Calculated properties

Q: What does HISS give for the nitrogen-vacancy–hydrogen complex near the interface of Al$_{2}$O$_{3}$-capped GaN(0001) (interface 2 (Al$_{2}$O$_{3}$ on N-polar GaN(000$\bar{1}$)), 6.2 Å into the GaN) (remark: one site in one model; the passivant doesn't stay bonded at the defect; not checked against measurements)?
A: The reaction energy ΔE of passivation by atom exchange with H$_{2}$ molecules, for a Fermi level in the middle of the GaN band gap (ΔE < 0 if exothermic) is 0.10 eV.

Q: What does HISS give for an S vacancy plus H close to the interface between amorphous HfO$_{2}$ and a WS$_{2}$ monolayer (distance to interface 1 = 1.5 Å, in 1L-WS$_{2}$) (remark: one site in one model; the passivant doesn't stay bonded at the defect; its depth differs with its charge; not checked against measurements)?
A: The ΔE of passivation with a H$_{2}$ molecular reference at E$_{F}$ = E$_{midgap}$(1L WS$_{2}$), negative = exothermic is -1.28 eV.

Task: estimate the HSE result for substitutional C on an O site with added H near the amorphous SiO$_{2}$/amorphous InGaZnO$_{4}$ interface (d$_{int}$ = 2.5 Å (in a-InGaZnO$_{4}$, from interface #2)) (remark: one site in one model; includes a wider rearrangement of the stack; an unsure charge correction; the passivant doesn't stay bonded at the defect; not checked against measurements).
Answer: passivation reaction energy referenced to H$_{2}$ molecules, with the Fermi level at mid-gap of amorphous InGaZnO$_{4}$ (negative = exothermic) -2.09 eV

Q: What does HISS give for an O vacancy with added 2 H near the interface of Hf0.5Zr0.5O2/SiO2 on Si(001) (0.1 Å into the amorphous SiO2 from interface 2, the first interface of SiO2 with Hf0.5Zr0.5O2) (remark: one site in one model; not checked against measurements)?
A: The passivation energy relative to H$_{2}$ molecules (negative if exothermic) with the Fermi level at Si midgap is -0.73 eV.

Q: What does HISS give for an N dangling bond (backed by three Ga) with added H near the interface of HfO2 on GaN(0001) (1.2 Å into the GaN from interface 2, the N face, (000-1), of GaN against HfO2) (remark: one site in one model; a lower structure may be missing; not checked against measurements)?
A: The reaction energy ΔE of passivation by atom exchange with H$_{2}$ molecules, for a Fermi level in the middle of the GaN band gap (ΔE < 0 if exothermic) is -1.65 eV.

Q: What does HISS give for C on Si's site with added H near the interface of nitrided SiO2 on 4H-SiC(11-20) (0.9 Å into the 4H-SiC from interface 1) (remark: one site in one model; the passivant doesn't stay bonded at the defect; not checked against measurements)?
A: The passivation energy (negative if exothermic) relative to molecular H$_{2}$, for E$_{F}$ at the 4H-SiC mid-gap is -1.22 eV.

Task: estimate the HISS result for S on N's site with added H near the interface of SiO2 on the polar faces of GaN (interface 1 (SiO$_{2}$ on Ga-polar GaN(0001)), 3.9 Å into the GaN) (remark: one site in one model; not checked against measurements).
Answer: reaction energy ΔE of passivation by atom exchange with H$_{2}$ molecules, for a Fermi level in the middle of the GaN band gap (ΔE < 0 if exothermic) 1.04 eV

Q: What does HSE give for In on Si's site with added H near the SiO$_{2}$/Si(001) interface, model 3 (3.4 Å deep in Si, measured from interface 1) (remark: one site in one model; not checked against measurements)?
A: The passivation energy relative to H$_{2}$ molecules (negative if exothermic) with the Fermi level at Si midgap is 0.21 eV.

Q: What does r²SCAN give for a V_O–2H complex near the o-Hf$_{0.5}$Zr$_{0.5}$O$_{2}$(100)/a-Al$_{2}$O$_{3}$ interface (d$_{int}$ = 0.7 Å (in a-Al$_{2}$O$_{3}$, from interface #1)) (remark: one site in one model; a lower structure may be missing; not checked against measurements)?
A: The passivation energy E$_{pass}$ (H$_{2}$-molecule reference, negative = exothermic) at midgap Fermi level of orthorhombic Hf$_{0.5}$Zr$_{0.5}$O$_{2}$ is -0.03 eV.

Q: What does r²SCAN give for P on Ge's site with added H near the interface of GeO2 on Ge(001) (3.6 Å into the Ge from interface 1) (remark: one site in one model; not checked against measurements)?
A: The passivation energy relative to H$_{2}$ molecules (negative if exothermic) with the Fermi level at Ge midgap is 0.60 eV.

Q: What does HISS give for the H-decorated V_O near the interface of SiO$_{2}$ on Si$_{0.75}$Ge$_{0.25}$(001) strained to match Si (d$_{int}$ = 1.8 Å (in a-SiO$_{2}$, from interface #1)) (remark: one site in one model; its depth differs with its charge; not checked against measurements)?
A: The reaction energy ΔE of passivation by atom exchange with H$_{2}$ molecules, for a Fermi level in the middle of the Si$_{0.75}$Ge$_{0.25}$ band gap (ΔE < 0 if exothermic) is 0.46 eV.

Task: estimate the r²SCAN result for a Ga vacancy with added 3 H near the interface of pseudomorphic Al0.25Ga0.75N on GaN(0001) (4.2 Å into the Al0.25Ga0.75N from interface 1, the Ga face, (0001), of GaN against Al0.25Ga0.75N) (remark: one site in one model; not checked against measurements).
Answer: reaction energy ΔE of passivation by atom exchange with H$_{2}$ molecules, for a Fermi level in the middle of the GaN band gap (ΔE < 0 if exothermic) -6.59 eV